At the HSE06 level, the (001) surface plane of CrAl12 in Im-3, no. 204 (3.7 Å slab) (remark: doubtful) shows a magnetization M of 0.39 μ_B/atom.
According to HSE06, mercury-site copper in ordered Hg0.5Zn0.5Se in I-42d, no. 122 (1 out of 10) has a computed largest eigenvalue gap in the neighborhood of the Fermi level of 0.925 eV and a computed HOMO-LUMO gap of 0.000 eV.
According to r²SCAN+D3(BJ), the neutral sulfur vacancy (site 4 of 4) in TaNb2MoS8 in P-6m2, no. 187 (calculated in a cell of 48 atoms) has a largest on-site spin moment of 0.496 μ_B.
According to r2SCAN, Co2PtAl4 in C2/m, no. 12 has a lattice constant a of 7.068 angstrom, a b of 4.079 angstrom, a cell length c of 6.923 angstrom, a ρ_calc of 7.447 g cm⁻³, a ⟨dNN⟩ of 2.425 angstrom and an average distance from Pt to its 11 nearest neighbors of 2.646 angstrom.
According to HISS, the (110) surface plane of Mo2RhNi in Pmmm, no. 47 (11.0 Å slab) has a DOS within ~0.2 eV of EF of 0.637 states/eV per atom.
According to r²SCAN-L, Au substituting for Sn in RbSn2Cl5 in Fmmm (1 in 8) (remark: doubtful: it includes the strain energy of another functional's geometry) has a substitution energy of 2.51 eV.
At the HSE06 level, a (001) thin film of ordered Sc0.6Ga0.4N (≈8-Å-thick layer, film plane {110} in the underlying cubic frame, outermost N exchanged for As) shows a computed E_gap of 0.00 eV.
According to HSE06, the (100) surface plane of Zn2SnSiAs4 in I-42m, no. 121 (8.5 Å slab) has a computed direct band gap of 0.655 eV.
At the HISS level, the (100) surface plane of VW2GeSi5 in Fmm2, no. 42 (6.8 Å slab) shows a magnetization M of 0.23 μ_B/atom.
At the r2SCAN level, the (100) surface plane of Ag2Cu5 in I4/mmm, no. 139 (6.9 Å slab) (remark: doubtful) shows a DOS within ~0.2 eV of EF of 0.273 states/eV per atom.
According to HSE06, LaCu2P2 in I4/mmm has a DOS within ~0.2 eV of EF of 0.255 states/eV per atom.
According to r2SCAN, LaTi2Zn9 in R-3m has a lattice constant a of 5.196 angstrom and a cell length c of 24.98 angstrom.
According to r2SCAN, monoclinic dysprosium niobate has a volume of 12.4 Å3/atom.
According to r2SCAN, selenium-site sulfur (site 4 of 7) in Pb6Sn2Se7Te in Pm, no. 6 (1 out of 14) has a substitution energy of 0.06 eV.
At the LC-ωPBE level, Ga7P2As3Sb2 in R3m, no. 160 shows a computed largest eigenvalue gap in the neighborhood of the Fermi level of 5.266 eV and a computed HOMO-LUMO gap of 5.266 eV.
According to MACE-MPA-0 (machine-learned potential), the (001) surface plane of PbAl2TiO6 in C2/c, no. 15 (8.3 Å slab) has a surface formation energy of 0.79 J/m2.